| Compound | System | Functional | Remark | Ir–C distance in the transition state, breaking bond [Å] | Magnitude of the TS imaginary frequency with the slab atoms held fixed [cm-1] | q_Bader(ads) at the TS [e] | ZPE correction to E_a,fwd [eV] |
|---|---|---|---|---|---|---|---|
| Ir(CH₂CHCH₂)(CO)₃(a) → Ir(CO)₃(a) + CH₂CHCH₂(a) on oxygen-precovered iridium (111) at 7.4 O nm⁻² | slab area 1.61 × 10⁻¹⁴ cm² per cell | rev-vdW-DF2 | the barrier may be far too high, as the path may not begin at the reactant's lowest pose; a lower path, on which other bonds change too, may exist | 2.48 | 136 | -0.43 | -0.06 |